Calculated properties

crystal	space group	theory	elastic constant C11 [GPa]	elastic constant C12 [GPa]	elastic constant C13 [GPa]	elastic constant C22 [GPa]	elastic constant C23 [GPa]	elastic constant C33 [GPa]
Ca₆N₂P	C2/m, No. 12	r2SCAN meta-GGA	85.9	28.6	29.9	95.4	26.1	73.1